Calculated properties

## ZrO<sub>2</sub>:Y,V (9.38 and 9.38 cat%, respectively) in the monoclinic P21/c phase, no applied stress, one SQS realization with cell contents Zr<sub>26</sub>Y<sub>3</sub>V<sub>3</sub>O<sub>64</sub>
DFT-PBEsol results
remark: not checked against measurements
theoretical E<sub>gap</sub> (counting any defect levels): 2.02 eV

## tetragonal (P42/nmc) ZrO<sub>2</sub>:V,N with V at a cation-site fraction of 12.5% and N at an anion-site fraction of 6.25%, no applied stress, one SQS realization with cell contents Zr<sub>28</sub>V<sub>4</sub>O<sub>60</sub>N<sub>4</sub>
DFT-PBEsol results
remark: not checked against measurements; the tetragonal cell is distorted, and is tetragonal only on average
theoretical E<sub>gap</sub> (counting any defect levels): 2.14 eV

## planar-constrained hexagonal h-GaN with 8.33% of the cations replaced by B, pinned to the wurtzite polymorph's (0001) surface mesh, biaxial in-plane strain of 0%, cation disorder from a single Ga<sub>44</sub>B<sub>4</sub>N<sub>48</sub> SQS
HSE06 on r²SCAN+rVV10 geometries results
remark: this method missed its lab check
theoretical E<sub>gap</sub> (counting any defect levels): 3.54 eV

## Hf<sub>0.5</sub>Zr<sub>0.5</sub>O<sub>2</sub>:Mg (Pca2₁, 3.12% cation-site substitution, 1.56% of O sites vacant for charge balance), in-plane cell vectors of the polar phase's (111) plane scaled by -1% biaxial strain, own orientation of lowest energy, one special quasi-random Zr<sub>16</sub>Hf<sub>15</sub>MgO<sub>63</sub> cell
HSE06 on r²SCAN+rVV10 geometries results
remark: not checked against measurements
theoretical E<sub>gap</sub> (counting any defect levels): 5.27 eV

## ZrO<sub>2</sub>:In (Pca2₁, 12.5% cation-site substitution, 3.12% of O sites vacant for charge balance), unstressed, a single quasi-random Zr<sub>28</sub>In<sub>4</sub>O<sub>62</sub> supercell, uniform P reversal in which polar and spacer layers trade places
HSE06 on r²SCAN+rVV10 geometries results
theoretical E<sub>gap</sub> (at the transition state): 5.16 eV

## perovskite-type CaTiO<sub>3</sub>, (110) film clamped to the lattice of SrRuO3, space group Pna21
DD-PBE0 on r²SCAN+rVV10 geometries results
remark: not checked against measurements
theoretical E<sub>gap</sub>: 4.14 eV

## rock salt Al0.75Sc0.25N with P on 8.33% of the anion sites, no applied stress, one SQS realization with cell contents Al<sub>36</sub>Sc<sub>12</sub>P<sub>4</sub>N<sub>44</sub>
HSE06 on r²SCAN+rVV10 geometries results
remark: this method missed its lab check
theoretical E<sub>gap</sub> (counting any defect levels): 1.98 eV

## P21/c monoclinic phase of ZrO<sub>2</sub> with Sc dopants at 6.25% of cation sites and charge-neutralizing O vacancies at 1.56% of sites, in-plane cell vectors of the polar phase's (001) plane scaled by +2% biaxial strain, own orientation of lowest energy, one special quasi-random Zr<sub>30</sub>Sc<sub>2</sub>O<sub>63</sub> cell
r²SCAN+rVV10 results
remark: not checked against measurements
theoretical E<sub>gap</sub> (counting any defect levels): 3.82 eV

## ZnO (wurtzite), Ca content 33.3% of cation sites, no applied stress, one SQS realization with cell contents Zn<sub>32</sub>Ca<sub>16</sub>O<sub>48</sub>
DFT-HSE06 results
remark: this method missed its lab check
theoretical E<sub>gap</sub> (counting any defect levels): 3.27 eV

## monoclinic (P21/c) Hf0.5Zr0.5O2 with Sm on 12.5% of the cation sites and compensating vacancies on 3.12% of the O sites, stress-free, one quasi-random Hf14Zr14Sm4O62 cell
DFT-r2SCAN results
remark: not checked against measurements; 4f levels left out
theoretical E<sub>gap</sub> (counting any defect levels): 4.14 eV

## HfO<sub>2</sub>, tetragonal, S.G. P42/nmc, cation sites 12.5% Sc and 12.5% Ta, no applied stress, one SQS realization with cell contents Hf<sub>24</sub>Sc<sub>4</sub>Ta<sub>4</sub>O<sub>64</sub>
HSE06 on r²SCAN+rVV10 geometries results
remark: not checked against measurements; the tetragonal cell is distorted, and is tetragonal only on average
theoretical E<sub>gap</sub> (counting any defect levels): 5.44 eV

## tetragonal ZrO<sub>2</sub> in P42/nmc with non-compensating O vacancies at 1.56% of the O sites, Zr<sub>32</sub>O<sub>63</sub> supercell, cell shape and volume relaxed to zero stress
DFT (LDA) results
remark: not checked against measurements
theoretical E<sub>gap</sub> (counting any defect levels): 1.03 eV

## rock-salt MgO with 4 Be for Mg in 16 formula units, one quasi-random cell, (111) film clamped to the lattice of NbN, space group P1
r²SCAN+rVV10 results
remark: not checked against measurements; the rock-salt cell is probably only metastable; the rock-salt cell is far from its ideal form; for one orientation of the dopants
theoretical E<sub>gap</sub>: 4.36 eV

## monoclinic P21/c HfO<sub>2</sub>, ε<sub>xx</sub> = ε<sub>yy</sub> = -3% referred to the polar phase's (111) plane, this phase's own lowest-energy orientation
HSE06 on r²SCAN+rVV10 geometries results
remark: not checked against measurements; the monoclinic phase is strongly distorted
theoretical E<sub>gap</sub>: 6.21 eV

## HfO<sub>2</sub>:Gd (Pca2₁, 6.25% cation-site substitution, 1.56% of O sites vacant for charge balance), film orientation (001), +1% biaxial strain, Hf<sub>30</sub>Gd<sub>2</sub>O<sub>63</sub> simulation cell, one quasi-random structure
HSE06 on r²SCAN+rVV10 geometries results
remark: not checked against measurements; 4f levels left out
theoretical E<sub>gap</sub> (counting any defect levels): 4.91 eV

## TiO<sub>2</sub> in the rutile structure, (100) film strained 25% of the way to the lattice of RhO2, space group Pnnm
DD-PBE0 on r²SCAN+rVV10 geometries results
remark: not checked against measurements
theoretical E<sub>gap</sub>: 2.97 eV

## polar orthorhombic (Pca21) ZrO2 with Sr on 3.12% of the cation sites and compensating vacancies on 1.56% of the O sites, (001) film at -3% biaxial strain, one quasi-random Zr31SrO63 cell, uniform polarization reversal with the polar and spacer layers swapping roles
HSE06 on r²SCAN+rVV10 geometries results
theoretical E<sub>gap</sub> (at the transition state): 5.21 eV

## ZrO<sub>2</sub>:Ba,Nb (3.12 and 6.25 cat%, respectively) in the monoclinic P21/c phase, no applied stress, one SQS realization with cell contents Zr<sub>29</sub>Nb<sub>2</sub>BaO<sub>64</sub>
r²SCAN+rVV10 results
remark: not checked against measurements
theoretical E<sub>gap</sub> (counting any defect levels): 3.26 eV

## Li-Ga co-doped wurtzite ZnO with 25% Li and 25% Ga on the cation sites, no applied stress, one SQS realization with cell contents Zn<sub>24</sub>Li<sub>12</sub>Ga<sub>12</sub>O<sub>48</sub>
r²SCAN+rVV10 results
remark: the same calculation in HSE06 missed its lab check
theoretical E<sub>gap</sub> (counting any defect levels): 1.13 eV

## Zn<sub>0.67</sub>Mg<sub>0.33</sub>O (wurtzite), Sr content 8.33% of cation sites, no applied stress, one SQS realization with cell contents Zn<sub>28</sub>Mg<sub>16</sub>Sr<sub>4</sub>O<sub>48</sub>
HSE06 on r²SCAN+rVV10 geometries results
remark: this method missed its lab check
theoretical E<sub>gap</sub> (counting any defect levels): 3.40 eV

## HfO<sub>2</sub>:Fe (Pca2₁, 6.25% cation-site substitution, 1.56% of O sites vacant for charge balance), no applied stress, one SQS realization with cell contents Hf<sub>30</sub>Fe<sub>2</sub>O<sub>63</sub>
HSE06 on r²SCAN+rVV10 geometries results
remark: not checked against measurements
theoretical E<sub>gap</sub> (counting any defect levels): 3.71 eV

## boron-doped wurtzite AlN, 16.7% of cation sites, column-ordered along the c direction, Al<sub>40</sub>B<sub>8</sub>N<sub>48</sub> cell at zero stress, most favorable ferroelectric switching path found without constraints in 48 formula units
HSE06 on r²SCAN+rVV10 geometries results
theoretical E<sub>gap</sub> (at the transition state): 5.40 eV

## Zn-Ta co-doped wurtzite GaN with 4.17% Zn and 2.08% Ta on the cation sites, cell relaxed to zero stress, single Ga<sub>45</sub>Zn<sub>2</sub>TaN<sub>48</sub> SQS, all units switched together via the layered hexagonal phase
HSE06 on r²SCAN+rVV10 geometries results
theoretical E<sub>gap</sub> (at the transition state): 2.66 eV

## Al<sub>0.75</sub>Sc<sub>0.25</sub>N (wurtzite), Ga content 25% of cation sites, 0 GPa, one Al<sub>24</sub>Sc<sub>12</sub>Ga<sub>12</sub>N<sub>48</sub> quasirandom supercell, lowest of the unconstrained ferroelectric switching paths found, 48 formula units
HSE06 on r²SCAN+rVV10 geometries results
theoretical E<sub>gap</sub> (at the transition state): 4.02 eV

## wurtzite GaN with Lu on 8.33% of the cation sites, (0001) film at -3% biaxial strain, one quasi-random Ga44Lu4N48 cell
HSE06 on r²SCAN+rVV10 geometries results
remark: this method missed its lab check
theoretical E<sub>gap</sub> (counting any defect levels): 3.39 eV

## polar orthorhombic (Pca21) ZrO2 with Si on 6.25% of the cation sites, with the dopants filling adjacent cation planes in turn, normal to the polar phase's b axis, stress-free, Zr30Si2O64 cell, uniform polarization reversal with oxygen crossing the cation planes, through Pbcm
HSE06 on r²SCAN+rVV10 geometries results
theoretical E<sub>gap</sub> (at the transition state): 5.03 eV

## Zn-Sn co-doped wurtzite GaN with 12.5% Zn and 12.5% Sn on the cation sites, no applied stress, one SQS realization with cell contents Ga<sub>36</sub>Zn<sub>6</sub>Sn<sub>6</sub>N<sub>48</sub>
DFT-HSE06 results
remark: this method missed its lab check
theoretical E<sub>gap</sub> (counting any defect levels): 1.79 eV

## Al<sub>0.75</sub>Sc<sub>0.25</sub>N (wurtzite), Ga content 16.7% of cation sites, film orientation (0001), -1% biaxial strain, Al<sub>28</sub>Sc<sub>12</sub>Ga<sub>8</sub>N<sub>48</sub> simulation cell, one quasi-random structure
HSE06 on r²SCAN+rVV10 geometries results
remark: this method missed its lab check
theoretical E<sub>gap</sub> (counting any defect levels): 4.91 eV

## hexagonal 4H-BaTiO<sub>3</sub>, stress-free P21 structure
HSE06 on r²SCAN+rVV10 geometries results
remark: not checked against measurements; the 4H hexagonal cell's phonons weren't tested
theoretical E<sub>gap</sub>: 3.61 eV

## ZnO (wurtzite), Mg content 33.3% of cation sites, film orientation (0001), 0% biaxial strain, Zn<sub>32</sub>Mg<sub>16</sub>O<sub>48</sub> simulation cell, one quasi-random structure
HSE06 on r²SCAN+rVV10 geometries results
remark: this method missed its lab check
theoretical E<sub>gap</sub> (counting any defect levels): 3.34 eV

## HfO<sub>2</sub>, tetragonal, S.G. P42/nmc, cation sites 3.12% Gd and 3.12% Nb, no applied stress, one SQS realization with cell contents Hf<sub>30</sub>GdNbO<sub>64</sub>
DFT-HSE06 results
remark: not checked against measurements; 4f levels left out
theoretical E<sub>gap</sub> (counting any defect levels): 5.13 eV

## the 180° domain wall on (21-30) in wurtzite AlN, an IDB* with a kink every 2½ cells, whose step moves those kinks, at +4% biaxial strain across the polar axis
HSE06 on r²SCAN+rVV10 geometries results
remark: not checked against measurements; small changes of the gap are unreliable
theoretical E<sub>gap</sub> (of a single domain, on the supercell's k-mesh): 4.79 eV
theoretical E<sub>gap</sub> (with the walls, on the supercell's k-mesh): 4.70 eV
valence-band edge shift with respect to the single domain: 0.07 eV
conduction band edge energy referenced to the single-domain conduction band edge: -0.03 eV